Computed values

Nb3WSi2 (C2)
functional: PET-MAD-S 1.6 (machine-learned potential)
softest optical mode frequency at q = 0 (negative if unstable): 106.9 cm^-1

Ir3CuAl12 (Pmm2)
functional: PET-OMat-S (machine-learned potential)
softest optical mode frequency at q = 0 (negative if unstable): -56.61 cm^-1

C2 In1 V1 (#160)
functional: PBE
softest optical mode frequency at q = 0 (negative if unstable): 130.3 cm^-1

Cs2 F1 H1 (#166), +2.4% strain applied along the [0001] axis
functional: PET-OMAD-S+D3(BJ) (machine-learned potential)
softest optical mode frequency at q = 0 (negative if unstable): 41.69 cm^-1

InP (indium(III) phosphide), ε = +2% along [111], all other strain components zero
functional: PBE+D3(BJ)
softest optical mode frequency at q = 0 (negative if unstable): 288.7 cm^-1

Al1 As1 B1 N1 (#187)
functional: PBE+D3(BJ)
softest optical mode frequency at q = 0 (negative if unstable): -109.8 cm^-1

Al4 As2 P1 Sb1 (#6), (010) plane strained biaxially by -0.75%
functional: PBEsol
softest optical mode frequency at q = 0 (negative if unstable): 48.41 cm^-1

NaAgSe (P4/nmm), +1.5% biaxial strain in the (001) plane, other dimensions held
functional: LDA
softest optical mode frequency at q = 0 (negative if unstable): 55.96 cm^-1

ordered W0.5Mo0.5S2 (#187), (0001) plane strained biaxially by +0.75%
functional: PET-OMat-S+D3(BJ) (machine-learned potential)
softest optical mode frequency at q = 0 (negative if unstable): 25.66 cm^-1

cubic perovskite BaMoO3 (Pm-3m)
functional: r2SCAN
softest optical mode frequency at q = 0 (negative if unstable): 145.0 cm^-1

CaTe (calcium monotelluride) (#194)
functional: PBEsol
softest optical mode frequency at q = 0 (negative if unstable): 84.60 cm^-1

ordered Mg0.5Zn0.5O (#115), (001) plane strained biaxially by -0.5%
functional: PET-MAD-S 1.6 (machine-learned potential)
softest optical mode frequency at q = 0 (negative if unstable): 185.8 cm^-1